Crystal & Symmetry & Case & Functional & Remark & Result \\
\hline
PbSi$_2$N$_4$ & No. 11 & - & GGA-PBEsol & doubtful & harmonic mean of the directional hole effective masses 1.565 mₑ \\
Pb$_2$HfTiO$_6$ & No. 123 & - & GGA-PBE & - & harmonic mean of the directional hole effective masses 0.423 mₑ \\
W$_3$MoS$_2$Se$_6$ & No. 6 & +4.5% strain along the [010] axis, no transverse cell relaxation & PBE+D3(BJ) & - & harmonic mean of the directional hole effective masses 0.744 mₑ; energy relative to the unstrained structure 21.75 meV atom⁻¹; σ (uniaxial, tension positive) 7.837 GPa \\
In4Ga3P5As2 & R3m & - & PW91 & doubtful: the gap is so narrow that the bands may be inverted & harmonic mean of the directional hole effective masses 0.061 mₑ \\
low clinoenstatite magnesium metasilicate & - & shear strain of +3.38% between the [010] and [001] directions & GGA-PBE & doubtful & harmonic mean of the directional hole effective masses 6.573 mₑ \\
n = 3 Ruddlesden–Popper Sr$_4$Ti$_3$O$_{10}$ & - & - & GGA-PBEsol & - & harmonic mean of the directional hole effective masses 1.425 mₑ \\
fluorite-type barium chloride & - & -0.75% [001] uniaxial strain & DFT-LDA & - & harmonic mean of the directional hole effective masses 1.032 mₑ; energy relative to the unstrained structure 0.271 meV atom⁻¹; σ (uniaxial, tension positive) -0.349 GPa \\
TiSiN$_2$O & No. 9 & - & GGA-PBEsol & doubtful & harmonic mean of the directional hole effective masses 2.247 mₑ \\